Calculated properties

vanadium diphosphide (C2/m, #12) by optB88-vdW//rev-vdW-DF2 (remark: not checked against measurements) -> harmonic enthalpy of formation at 298 K (from solid V and black phosphorus) -0.600 eV/atom
CuP10 (P-1, #2) by RPBE//rev-vdW-DF2 (remark: not checked against measurements) -> harmonic enthalpy of formation at 298 K (from solid Cu and black phosphorus) -0.094 eV/atom
V6Si5 (Ibam, #72) by rev-vdW-DF2 -> harmonic enthalpy of formation at 298 K -0.511 eV/atom
gamma-MoC (P-6m2) by r²SCAN+rVV10//rev-vdW-DF2 (remark: not checked against measurements) -> harmonic enthalpy of formation at 298 K -0.214 eV/atom